We ran SevenNet-l3i5 (machine-learned potential) on a substitutional magnesium impurity at the silicon site in CN4Si2 (space group Pc) (1 in 8) and found that its substitution energy is 3.66 eV. We ran r2SCAN+rVV10 on a substitutional gold impurity at the silver site (site 2 of 4) in Ag4Ge2HgS7 (space group Cc) (1 in 8) and found that its substitution energy is 0.37 eV. When a substitutional tin impurity at the bismuth site in AsAu2BiCs4 (space group Amm2) (1 in 4) is calculated with PBEsol, the substitution energy is 0.75 eV. When a substitutional ruthenium impurity at the iridium site in CuIr2Zn5 (space group I4/mmm) (1 in 8) is calculated with PET-OMat-S (machine-learned potential), the substitution energy is 0.34 eV.